Simulation summary

When PdNiSi (F-43m) is calculated with PBE, the D(EF) is 0.606 states/eV per atom, the avg. Fermi velocity vF is 6.707 10⁵ m/s, the elastic constant C11 is 165.2 GPa, the elastic constant C12 is 142.2 GPa and the elastic constant C44 is -9.92 GPa. When Tl2TaNbS5O (Pmmm) (3 GPa) is calculated with PBEsol (remark: doubtful), the D(EF) is 0.215 states/eV per atom. When CdTe (P6_3/mmc) is calculated with PBE, the D(EF) is 0.240 states/eV per atom, the avg. Fermi velocity vF is 4.112 10⁵ m/s, the arithmetic mean of the Voigt and Reuss shear moduli is 7.47 GPa, the Young's modulus (Voigt–Reuss–Hill average) is 21.25 GPa, the energy difference ΔE with respect to the wurtzite phase is 199.1 meV per atom and the Poisson's ratio (Hill) is 0.423. Measurements on CdTe (F-43m) find a shear modulus of 14.2 GPa and a Poisson's ratio of 0.4. Measurements on CdTe (zincblende, F-43m) find a Young's modulus of 37 GPa. When CrReO6 (P4/mmm) (5 GPa) is calculated with LDA, the D(EF) is 0.306 states/eV per atom. We ran revPBE on Ni2AgSn (Fm-3m) (+2.4% biaxial strain in the (111) plane, other dimensions held) and found that its D(EF) is 0.629 states/eV per atom and its avg. Fermi velocity vF is 5.729 10⁵ m/s. We ran PW91 on TiMo3N4 (P-6m2) and found that its D(EF) is 0.463 states/eV per atom. When TiMoS4 (P-6m2) (4 GPa) is calculated with LDA, the D(EF) is 0.303 states/eV per atom. When Ba2BiVO6 (Pm) is calculated with PBEsol, the D(EF) is 0.229 states/eV per atom, the spin polarization near the Fermi level is 73.33 % and the largest atomic spin magnetic moment is 0.297 Bohr magnetons.